Calculated properties

crystal & symmetry & method & average electron effective mass [m_0] \\
\hline
rhombohedral Y2OSeF2 & R-3m, No. 166 & r2SCAN+rVV10 & 1.07 \\